| formula | space group | theory | calculated band gap [eV] |
|---|---|---|---|
| Ag7Pt | C2/m, monoclinic | HISS | 0.00 |